Computed values

At the CCSD(T)//ωB97X-D3(BJ) level, the gas-phase dissociative ionization e⁻ + LiMe → Li⁺ + CH3 + 2 e⁻ (remark: not checked against measurements) shows a thermochemical threshold at 0 K of 7.41 eV.

At the DFT-HSE06 level, a-Ga-Zn-O (Ga:Zn = 1:2) containing an O_i defect (site with a peroxide configuration at q = 0, O–Ga = 1.89 Å and O–Zn = 1.98 Å on one O, O–Zn = 1.96 and 1.98 Å on the other) (remark: a learned potential made the glass; not checked against measurements, and a related check on crystals missed; one site in one model) shows a (2-/0) thermodynamic transition level above the valence band edge of 1.58 eV.

At the PBE0-D3(BJ) on r²SCAN+rVV10 geometries level, the reaction Si-N + NH3 → Si-NH2 + H-N of one molecule with one Si-N bond in amorphous SiBCN network in which 8% of the atoms are hydrogen (simulation cell Si28B24N54C8H10) (bond selected as typical, Si–N distance 1.75 Å, first shell of 4 N for the attacked Si and 3 Si for the leaving N, Si–N–Si angles involving the bond 99°, 125°) (remark: the glass is a bond-switching model; this glass's gap and easiest reactions may be those of defects; the attacked bond doesn't fully break) shows a calculated Γ-point band gap of the cell at the transition state of 3.78 eV.

According to DFT-PBEsol, the Pd_Cu–V_Cu center in Cu (most stable configuration on the diffusion path) (remark: a rival form or path lies close; this method missed its lab check) has a lowest principal value of the force dipole tensor (positive when it dilates the crystal) of -1.2 eV, a middle principal value of the elastic dipole tensor Pij (positive = expands the crystal) of -0.2 eV and a P1 (elastic dipole principal values ordered P1 ≥ P2 ≥ P3, positive for dilatation of the crystal) of 0.2 eV.